DFT results

SnIn2Se3 in P21/m, no. 11, Cd(In) (7-fold site), dopant: Cd, 12.5% by r2SCAN meta-GGA => lattice constant a 6.546 Å, lattice constant b 4.255 Å, lattice constant c 12.96 Å, mean distance from the doped site to its 7 nearest neighbours 3.233 Å, change in volume per atom -0.170 %
Ga7Te10 in R32, I substituting for Te (site 1 of 5), 1 in 20 by r2SCAN meta-GGA => theoretical widest gap near the Fermi level 1.139 eV, theoretical gap between filled and empty levels 0.000 eV
Ti3FeAl3Si2 in P-62m by DFT (PBEsol) => density of states within about 0.4 eV of the Fermi level 0.756 states/eV per atom, shear modulus (Hill average) 81.88 GPa, Young's modulus (Hill average) 205.4 GPa, elastic constant C11 232.1 GPa, elastic constant C12 95.02 GPa, elastic constant C13 96.82 GPa
CuLi6B4O10 in P1, no. 1, V(O)^{0} (site 4 of 10), simulation box of 42 atoms by r2SCAN meta-GGA => net spin moment of the cell 0.000 μB, largest spin moment on one atom 0.000 μB
ZnCaSi2N4 in I-4, no. 82 by DFT (PBEsol) => volume 11.2 Å³/atom
Ag2HgGeTe4 in I-42m, (100) surface, 6.3 Å film by HSE06 hybrid DFT => theoretical band gap 1.61 eV
Sr2PdO3 in Immm, (010) surface, 8.0 Å film by PET-OMAD-S (machine-learned potential) => surface energy 1.19 J/m2
VCa6S4O4 in I4/mmm, no. 139 by PET-OMat-S (machine-learned potential) => volume 19.7 Å³/atom
Rh2CuO4 in Fd-3m, no. 227, V(Cu)^{0}, simulation box of 28 atoms by HISS => net spin moment of the cell 5 μB, largest spin moment on one atom 0.832 μB
AuPdV(110) slab in I4mm, no. 107, 9.7 Å thick layer by r2SCAN meta-GGA => theoretical band gap 0.00 eV
Sr2SbBr in R-3m, (11-20) surface, 11.9 Å film by HSE06 hybrid DFT => theoretical smallest direct gap 1.263 eV
MgCa4Sr, (110)-oriented slab, roughly 8 angstroms thick, using the ordered phase's crystallographic axes, outermost calcium atoms replaced by barium by AM05 => work function 0.84 eV
VHfO4(100) slab in C2/m, no. 12, 12.1 Å thick layer by vdW-DF-cx => ionization potential 4.31 eV
PtNb6Ge in Pm-3, no. 200, V(Pt)^{0}, simulation box of 32 atoms by HSE06 hybrid DFT => density of states within about 0.4 eV of the Fermi level 0.933 states/eV per atom
Zr4SeS3 in C2, no. 5 by HSE06 hybrid DFT => onset of strong absorption (10 per μm) 0.329 eV, reflectance at 589 nm 50.51 %, refractive index at 589 nm 3.357, extinction coefficient at 589 nm 2.854, refractive index at 193 nm 2.319, extinction coefficient at 193 nm 1.752
TiMg7H16 in Fm-3m, no. 225, Ti(Mg)^{0} (site 2 of 2), 24-atom supercell, referenced to the pure elements by mBEEF (remark: doubtful) => formation energy -1.00 eV
Au3Sc4Ge(10-10) slab in R-3m, no. 166, 6.8 Å thick layer by DFT-LDA => work function 3.32 eV
H2V2O5(100) slab in C2/m, no. 12, 11.9 Å thick layer by HSE06 hybrid DFT => largest spin moment on one atom 0.985 μB
skippenite (Bi2Se2Te), Ge(Te), 1/7 substitution by rVV10 => substitution energy 2.11 eV
InPd in P6/mmm, no. 191, He(i)^{0}, 36-atom simulation cell, In-rich chemical potentials by PET-OMat-S (machine-learned potential) => formation energy 0.45 eV
MnMoAs(110) slab in F-43m, no. 216, 9.9 Å thick layer by r²SCAN+rVV10 (remark: doubtful) => work function 4.42 eV
ZnLiNaTe2(11-20) slab in P3m1, no. 156, 11.0 Å thick layer by optB88-vdW => electron affinity 3.54 eV
Sn2InAu7Sb2 in Fmmm, no. 69, Ga(Au) (6-fold site), 1/14 substitution by DFT (PBEsol) => density of states within about 0.4 eV of the Fermi level 0.421 states/eV per atom
GaYI2Cl2 in P-1, no. 2 by r²SCAN+rVV10 (remark: doubtful) => electron effective mass 1.37 m_e